crystal  symmetry  case  method  remark  result
B2H6/Ge(100)-p(2×2), clean surface with buckled dimers  -  undissociated, 0.78 molecules/nm²  ωB97M-V//r2SCAN+rVV10  the same calculation in r2SCAN+rVV10 missed its lab check; at best metastable, as a reacted form is lower in r2SCAN+rVV10  adsorption energy, defined as E(adsorbate/surface) − E(surface) − E(free adsorbate) -0.44 eV
β-Si3N4(0001) terminated with 6.0 NH2 and 6.0 NH groups per nm²  -  reaction N-H* + Si2H6 → N-SiH3* + SiH4 (first ligand exchange), surface supercell of 1.50 nm²  r2SCAN+rVV10  not checked against measurements  adsorption energy before reaction (negative if bound) -0.33 eV; overall reaction energy, from separated reactants to separated products -0.70 eV; energy change from separated reactants to products still adsorbed on the surface -0.91 eV; ΔE_des of the gaseous product 0.21 eV
Ir(CH2CHCH2)(CO)3 + Si2H6 → IrH(CO)3 + CH2CHCH2SiH2SiH3 (gas-phase ligand exchange)  -  -  ωB97M-V//ωB97X-D3(BJ)  -  quantum tunnelling correction factor at 100 °C from the Eckart model for the highest transition state 1.1; quantum tunnelling correction factor at 200 °C from the Eckart model for the highest transition state 1; quantum tunnelling correction factor at 300 °C from the Eckart model for the highest transition state 1; quantum tunnelling correction factor at 400 °C from the Eckart model for the highest transition state 1
single Na atom on freestanding 1H-WS2 monolayer with one S vacancy in the top S layer  -  at the energy maximum along the penetration reaction coordinate  r2SCAN+rVV10  -  deformation energy of the sheet 7.00 eV
O–H⁺ bonded proton at the (010)-plane 180° domain wall in Pca2₁ orthorhombic HfO2  -  tetragonal mode preserved across the wall, polar layers in registry, charge state +1, defect at (0.25, 0.75, 0.25) in the nonpolar parent cell, 3-fold coordinated O site, one defect per 53 Å² of wall, wall motion with O remaining inside its cation tetrahedron  PBEsol on r2SCAN+rVV10 geometries  not checked against measurements  pristine-wall migration barrier for the same area of wall 0.234 eV
organosilicate glass (SiCOH) with CH3/Si = 1 (Si22C22O33H66 model)  -  one CO molecule, at the bottleneck of one simulation cell, centered 1.76 Å from the nearest atom of the unperturbed glass, shortest guest–host contact O···H 2.34 Å  r2SCAN+rVV10  not checked against measurements; the glass is a bond-switching model  percolation barrier for permeation through the glass, measured from the free gas 0.15 eV; bottleneck energy of the easiest diffusion path through the glass, relative to the most stable site 0.41 eV; zero-point contribution to the permeation barrier 0.04 eV
the gas-phase reaction TiEt(NMe2)3 → TiEt(NMe2)2 + NMe2  -  -  a collision-limit estimate on ωB97M-V//PBE0-D3(BJ)  not checked against measurements; unsure, as CCSD(T) disagrees  maximum possible log10 k∞ at 200 °C, k∞ in s⁻¹ -16.0; maximum possible log10 k∞ at 300 °C, k∞ in s⁻¹ -9.7; maximum possible log10 k∞ at 400 °C, k∞ in s⁻¹ -5.3
gaseous SnCl3(OAc)  -  -  PBE0-D3(BJ)  -  shortest Sn-Cl distance, centre to ligand 2.297 Å; longest center-to-ligand Sn-Cl distance 2.312 Å; shortest Sn-O distance, centre to ligand 2.097 Å; longest center-to-ligand Sn-O distance 2.253 Å; intrinsic atomic orbital charge on the central Sn 1.45 e; central-atom Sn charge from Bader charge analysis 2.21 e
Cu (111), bare  -  bis(cyclopentadienyl)cobalt adsorbed on a full inhibitor layer of acetylacetone (enol) (bound by Hacac → C5H7O2* + ½ H2; 2.7 per nm²), 1.48 nm² slab cell, gas phase at 10 Pa  transition-state theory on rev-vdW-DF2//r2SCAN+rVV10  not checked against measurements; the inhibitors move aside, over an unknown barrier; with estimated vibrations  log10 of the fractional coverage of physisorbed or chemisorbed intact molecules in equilibrium with the gas at 250 °C, not counting reactions -7.0
RhF6 + Al → RhF5 + AlF reaction with all species adsorbed on Rh(111)  -  -  harmonic transition-state theory on rev-vdW-DF2  this method missed its lab check on barriers; the barrier may be too low, as DFT didn't follow the whole path; a lower minimum lies just before the saddle  base-10 logarithm of the per-site forward rate constant in s⁻¹ at 200 °C and unit coverages 11.2; base-10 logarithm of the per-site forward rate constant in s⁻¹ at 300 °C and unit coverages 11.5; base-10 logarithm of the per-site forward rate constant in s⁻¹ at 400 °C and unit coverages 11.7
zinc-blende AlP  F-43m  Mo(Al) defect  DFT-HSE06  -  full width at half maximum of the emission band at 300 K for hole capture at charge 0 0.30 eV
the gas-phase dissociative electron attachment e⁻ + Al(NEtMe)3 → Al(NEtMe)2 + NEtMe⁻  -  -  r2SCAN-D4//ωB97X-D3(BJ)  not checked against measurements  thermodynamic threshold (T = 0 K) 3.08 eV
dissociation of adsorbed SiClN(CH3)2 into adsorbed SiN(CH3)2 and adsorbed Cl on the Ru/Si-terminated (110) surface of CsCl-type RuSi  -  -  optB88-vdW//rev-vdW-DF2  the same calculation in rev-vdW-DF2 missed its lab check  activation energy (E_a) relative to the adsorbed reactant state 0.85 eV
amorphous In-Ga-Zn-O (In:Ga:Zn = 5:1:3)  -  Zn atom (bonded to 4 O and 1 H; to 4 O without the defect; 1.86 Å from the defect) at interstitial H (charge -1; as H on metal; nearest metals In at 1.8 Å, Zn at 1.9 Å, In at 2.7 Å, Zn at 2.8 Å and Zn at 3.6 Å)  HSE06 on r2SCAN geometries  such values missed their lab check; a learned potential made the glass; usually not the lowest form at this charge  C_Q(⁶⁷Zn) -11.2 MHz
electron-impact ion-pair formation from gas-phase GaH2Cl giving GaHCl⁺ and H⁻  -  -  r2SCAN-D4//ωB97X-D3(BJ)  not checked against measurements  thermodynamic threshold (T = 0 K) 10.19 eV
wurtzite AlN  P6_3mc  S(N) defect, defects of charge +1 at 1×10²⁰ cm⁻³, no scattering by free electrons or holes, mean over crystal directions  PBEsol (partly with r2SCAN force constants) + T-matrix and Boltzmann transport  the same calculation in r2SCAN missed its lab check on dopants that give free carriers; the defect's scattering is probably a little low  reduction in lattice thermal conductivity at 300 K 45 %; increase in inverse thermal conductivity at 300 K 2.6 m K/kW
reaction MoH2Cp2* + H* → MoH2(Cp)* + CpH* on Mo(110)  -  -  rev-vdW-DF2  this method missed its lab check; the saddle is only one stage's, and another may be higher; a lower minimum lies just before the saddle; DFT didn't follow the whole path; the top lies below the separated reactants or products  activation energy relative to the separately adsorbed reactants -0.38 eV
interstitial H2 in a-InGaZnO4  -  Fermi energy at the conduction band edge, relative to gaseous H2  HISS  a learned potential made the glass; not checked against measurements  standard deviation in the energy of formation of non-dissociated H2 across sites adjoining voids (net charge 0) 0.09 eV
wurtzite Al0.67Sc0.33N alloyed with B at 16.7% of the cation sites  -  (0001) film, 0% biaxial strain, one Al24Sc16B8N48 SQS, single-domain  DFT (LDA)  not checked against measurements  piezoelectric tensor component e33 2.88 C/m²; piezoelectric tensor component e31 -0.74 C/m²; piezoelectric tensor component e15 -0.21 C/m²; e31,f piezoelectric coefficient of a substrate-clamped film -2.80 C/m²
O vacancy near the amorphous HfO2/amorphous InGaZn4O7 interface  -  interface 2, depth 6.6 Å into a-InGaZn4O7, CN(Ga) = 1, CN(In) = 1, CN(Zn) = 2  TASK  one site in one model; a metastable level in HSE06; the same calculation in HSE06 missed its lab check  thermodynamic transition level ε(+1/0) relative to the valence band maximum of amorphous InGaZn4O7 1.06 eV
freestanding (110) film of cubic-phase CeO2 (fluorite, space group Fm-3m) with a thickness of 8 cation layers  -  surface oxygen replaced by fluorine (2 F per O), 2 O exchanged per side per 42 Å²  r2SCAN+rVV10  not checked against measurements  surface energy per unit area (mean of both faces, relative to the crystal and free HF and H2O at 0 K) -0.13 J/m²; energy relative to the bulk cubic (fluorite, Fm-3m) phase and free HF and H2O at 0 K -42.9 meV per cation; surface reaction energy for HF on the bare film, per O swapped for 2 F with H2O eliminated (negative if downhill) -2.036 eV; absolute electrostatic potential energy difference between the vacuum regions on either side of the slab 0.00 eV; ionisation potential shift relative to the clean slab (measured from the bulk valence band maximum, averaged over the two faces) 3.94 eV
bixbyite In2O3  Ia-3  O(i) defect, spin-polarized, total moment 1 μB at charge state -1 and 0 μB at charge state -2  DFT-HSE06  one charge is never the lowest (negative U)  generalised configuration coordinate offset ΔQ between the -1 and -2 charge states 3.50 amu^½ Å; ΔR_max between charge states -1 and -2 0.25 Å
alpha-GaN  -  B(Ga)–B(Ga) center, charge +1, spin 1/2, about C1 symmetry, nucleus: Ga with 4 N at 1.91 to 2.01 Å, 2.01 Å from the atom with the most spin  DD-PBE0 on HSE06 geometries  the isotropic part lacks core polarization  isotropic hyperfine parameter a(⁶⁹Ga) -85.4 MHz; ⁶⁹Ga anisotropic hyperfine parameter b (A∥ = a + 2b) -2.77 MHz
gaseous PI  -  name: phosphorus monoiodide  ωB97M-V//ωB97X-D3(BJ)  not checked against measurements  IE_v 8.64 eV; IE_ad 8.57 eV; electron affinity (vertical) 1.36 eV; electron affinity E(optimized neutral) − E(optimized anion) 1.48 eV; VDE of the anion 1.53 eV
α-cristobalite SiO2(101) with 4.9 single silanols per nm²  -  band of the antisymmetric Si-O stretch of O bonded to C and Si (mixed with the skeletal bend at Si bonded to C and three O; one mode per cell) at the reacting site after the step O-H* + SiPh(OMe)3 → O-SiPh(OMe)2* + MeOH, 1.6 nm² cell  r2SCAN+rVV10  the product may have lower forms  d_avg of the bonds involved in the stretching mode 1.639 Å; Cartesian interatomic force constant along the bond 23.8 eV/Å²; contribution of the assigned motion to the band 51 %
dissociative electron capture by gaseous SbH3 to give SbH2⁻ and atomic hydrogen  -  -  CCSD(T)//ωB97X-D3(BJ)  not checked against measurements  thermodynamic threshold (T = 0 K) 1.44 eV
N-vacancy defect near the interface between Al2O3 and GaN(0001)  -  6.2 Å into the GaN from interface 2, the N face, (000-1), of GaN against Al2O3, total charge +1, reaction: the N vacancy + H2 → 2 H on its cations  HSE06 + transition-state theory with a kT/h prefactor  one path at one site in one model; not checked against measurements  log10 of the backward rate constant in s⁻¹, including ZPE correction, at 125 °C -12.6; log10 of the backward rate constant in s⁻¹, including ZPE correction, at 400 °C -1.9
bare (110)-oriented tungsten surface  -  C atom (in C6H5CoO; bonded to O and Co, and to 3 W of the surface) of the adsorbed product of the step CoCp(CO)2 → Co(C5H5)(CO)* + CO*, coverage = 0.88/nm2  RPBE ΔSCF on r2SCAN+rVV10 geometries  its lab check passed, but had no case like this; the product may have lower forms  binding energy E_b of the carbon 1s level with respect to the Fermi energy after calibration to one experimental line 284.52 eV
tetragonal P42/nmc Hf0.5Zr0.5O2 with Zn substituting 3.12% of the cation sites and charge-compensating vacancies on 1.56% of the O sites  -  -2% biaxial strain relative to the polar phase's (001) plane, lowest-energy orientation for this phase, one Zr16Hf15ZnO63 SQS cell  DFT (LDA)  the same calculation in r2SCAN+rVV10 missed its lab check; functionals disagree widely  mean strain-clamped static permittivity, electronic plus ionic 41.7; static ε_zz at fixed strain (z along both the film normal and the fourfold axis) 19.9; lowest principal static dielectric constant at constant strain 19.9; second-largest principal static permittivity at constant strain 47.3; largest principal static dielectric constant at fixed strain 57.9
substitutional Ni on one Si site 4.5 Å below the Si-terminated IrSi(011) surface  -  unit cell with b < a < c  rev-vdW-DF2  -  Δz of Ni from the topmost clean-surface atoms (positive outward) -4.52 Å; distance of Ni from the ideal lattice position 0.26 Å; Ni–Si nearest-neighbour distance 2.43 Å; Ni–Ir nearest-neighbour distance 2.50 Å; partial charge on Ni from Bader analysis 0.04 e; max. host atom displacement 0.32 Å
reaction Ru(dmbd)(CO)3* → Ru(dmbd)(CO)2* + CO* on Ru(0001) precovered with 5.0 O per nm²  -  1.59 nm² cell, dmbd: 2,3-dimethylbutadiene  rev-vdW-DF2  -  d_TS(Ru-C), breaking bond 2.66 Å; TS imaginary mode frequency with a frozen slab (absolute value) 95 cm⁻¹; net QTAIM charge on the adsorbate in the transition state -0.95 e; ΔZPE‡ (forward) 0.00 eV
fluorinated α-Al2O3(0001), θ(F) = 15.3 nm⁻²  -  reaction Al* + 3 F* + Hhfac(g) → Al vacancy + AlF2(hfac)(g) + HF(g) at a top Al atom (originally bonded to 3 O and 3 F), cell area 1.37 nm²  RPBE//r2SCAN+rVV10  r2SCAN+rVV10 missed its lab check on which materials etch  total reaction energy per atom removed 1.80 eV